DFT results

When L12 AuCu₃ in Pm-3m is calculated with anisotropic Eliashberg theory in PBEsol, the superconducting temperature by anisotropic Eliashberg theory is 0.0 K.
When rhombohedral LuAgS₂ in R-3m is calculated with r2SCAN+rVV10, the theoretical least direct gap is 2.69 eV.
When monoclinic ZnCdOF₂ in C2 is calculated with HSE06, the theoretical band gap is 2.25 eV.
When CsCdSb in P63/mmc is calculated with r2SCAN+rVV10, the theoretical Kane energy of the transition across the least direct gap is 10.71 eV.